crystal	space group	case	functional	remark	result
Ni5Si3	No. 193	Fe substitutional on Ni (8-fold site), 1 in 20	AM05	doubtful: it includes the strain energy of another functional's geometry	ΔE_sub 0.1 eV
Na2MgSnSe4	I-4	(100) surface, 10.3 Å film	hybrid DFT (HSE06)	-	theoretical minimum direct energy gap 2.727 eV
Mg3PdGa2Al3	No. 189	-	hybrid DFT (HSE06)	doubtful: it includes the strain energy of another functional's geometry	E_f -0.4 eV atom⁻¹
Cd7ZnS8	Imm2	neutral Cd vacancy (site 3 of 4), 32-atom cell, from the pure elements	hybrid DFT (HSE06)	doubtful: it includes the strain energy of another functional's geometry	defect formation energy 3.8 eV
Sn4S3SeTe4	No. 156	neutral vacant Te site (site 1 of 4), 36-atom cell, from the pure elements	GAM	doubtful: it includes the strain energy of another functional's geometry	defect formation energy -1.6 eV
La6NSe3S2	No. 12	-	hybrid DFT (HSE06)	-	theoretical Eg 0.0 eV
Fe2Pt5Ni7	No. 123	Zn substitutional on Ni (site 3 of 4), 7.14% Zn	DFT (r2SCAN)	-	electronic DOS in a window of about ±0.4 eV centered on the Fermi energy 0.836 states/eV per atom; spin polarization P close to the Fermi level -58.85 %; net spin magnetisation per cell 26 μ_B; max. atomic spin moment ms 3.162 μ_B
MnTa2S6	No. 12	2D slab, 2 layers	rVV10	-	electronic DOS in a window of about ±0.2 eV centered on the Fermi energy 0.279 states/eV per atom; spin polarization P close to the Fermi level -63.98 %; max. atomic spin moment ms 1.447 μ_B